We ran r²SCAN on YMgPtAg (space group F-43m) and found that its unscreened plasma energy of free electrons is 6.09 eV, its lowest plasmon is 12.14 eV, its plasmonic quality −ε1/ε2 at 633 nm is 1.3, its sunlight absorbed by an opaque piece is 31 %, its daylight through a 10 nm film is 55 % and its mean interband ε2 from 800 to 2500 nm is 27.

We ran HSE06 on K2Li2SrF7 (space group C2/m) and found that its calculated band gap is 0.6 eV.

When La2SeS2 (space group P-3m1) is calculated with GW (G0W0@r2SCAN), the quasiparticle weight at valence top is 0.77 and the quasiparticle weight at conduction bottom is 0.79.

When beta-NaBH4 (space group P4_2/nmc) is calculated with r²SCAN, the bulk modulus is 22 GPa. As measured, it has a bulk modulus of 22.2 GPa (tetragonal).

When Ni15AlSn4 (space group P4/mmm) is calculated with r²SCAN, the formation energy is -0.2 eV/atom.

We ran r²SCAN on MgNiIr2 (space group C2/m) and found that its field gradient Vzz (Mg) is -1.92 ×10²¹ V/m², its field gradient's asymmetry (Mg) is 0.47, its quadrupole coupling size (Mg) is 9.26 MHz, its highest NQR line (Mg) is 2.67 MHz, its field gradient Vzz (Ni) is 1.55 ×10²¹ V/m² and its field gradient's asymmetry (Ni) is 0.47.

When C15H12N2OS (space group P-1) is calculated with HSE06, the calculated band gap is 3.6 eV.

When MgNb2Rh2 (space group P4/mbm) is calculated with r²SCAN, the reflectance (450 nm) is 54 %, the reflectance (550 nm) is 54 %, the reflectance (633 nm) is 55 % and the reflectance (650 nm) is 55 %.

We ran r2SCAN + SOC on C10H12N2O4S (space group P-1) and found that its valence spin splitting is 0.00 meV, its valence spin splitting coefficient α is 0.00 eV Å, its conduction spin splitting is 0.00 meV and its conduction spin splitting coefficient α is 0.00 eV Å.

When Nb3V2Si3 (space group P63/mcm) is calculated with r²SCAN, the volume is 15 Å³/atom.

We ran r2SCAN+rVV10 on PbSn2Br6 (space group R-3m) and found that its mean Bader basin volume (Pb) is 25.0 Å³, its mean Bader basin volume (Sn) is 23.9 Å³ and its mean Bader basin volume (Br) is 38.8 Å³.

We ran r²SCAN on Ba4Cr2TaS9 (space group P321) and found that its band centre from the valence band top (filled shells, S 3p) is -3.69 eV.

When Rb4AmF10 (space group C2/m) is calculated with r²SCAN, the nearest neighbours (F–F) is 2.00 Å, the nearest neighbours (Am–F) is 2.18 Å and the nearest neighbours (Rb–F) is 2.73 Å.

We ran r²SCAN on Na4TiS4 (space group P-42_1c) and found that its electron effective mass is 2.70 m_e.

When Hf2Zr6Co3Au (space group C222) is calculated with r²SCAN (remark: metallic, and in good metals electrons carry most of the heat), the bulk over shear modulus is 4.57, the longitudinal sound speed is 3.92 km/s, the transverse sound speed is 1.61 km/s, the mean sound speed is 1.83 km/s, the Debye temperature is 203 K and the minimum lattice thermal conductivity is 0.56 W/(m K).

When CsNiRhF6 (space group P312) is calculated with r2SCAN+U, the site moments (Ni) is 1.75 μB.